Calculated properties

amorphous InGaZnO4 (cooled at 270 K/ps), O atom (bonded to 1 In, 1 Ga and 2 Zn at 1.83 to 2.50 Å), defect-free, quenched sample 7 | HSE06 on r2SCAN geometries (remark: such values missed their lab check; a learned potential made the glass) | ¹⁷O quadrupole coupling C_Q (eQV_zz/h) -3.69 MHz